## hexagonal ordered W0.5Mo0.5O2 in P-6m2, hexagonal
PBE+D3(BJ) results
orientationally averaged effective hole mass (harmonic average): 0.494 m_e

## trigonal ScGe2SbTe5 in P3m1, trigonal
rev-vdW-DF2 results
orientationally averaged effective hole mass (harmonic average): 0.111 m_e

## trigonal Y2O2Se in P-3m1, trigonal, ε = +2% along [0001], all other strain components zero
LAK results
orientationally averaged effective hole mass (harmonic average): 0.711 m_e
ΔE vs. the undeformed cell: 4.100 meV atom⁻¹
longitudinal stress in uniaxial tension (+) or compression (−): 3.849 GPa

## BP in P-6m2
LDA results
remark: doubtful: the k-points may have missed a band edge, or a crossing of bands
orientationally averaged effective hole mass (harmonic average): 0.323 m_e

## orthorhombic Ta2O5 in Pbam, orthorhombic, under biaxial strain of +2.4% in the (010) plane
r²SCAN results
remark: doubtful
orientationally averaged effective hole mass (harmonic average): 5.284 m_e

## monoclinic TaSbO5 in Pm, monoclinic
AM05 results
orientationally averaged effective hole mass (harmonic average): 1.998 m_e

## MgGeN2 in R-3m
r²SCAN results
orientationally averaged effective hole mass (harmonic average): 0.683 m_e

## monoclinic CaLa2TiO6 in P21/c, monoclinic, ε_[010] = +1.5%, uniaxial
GGA-PBEsol results
remark: doubtful
orientationally averaged effective hole mass (harmonic average): 2.774 m_e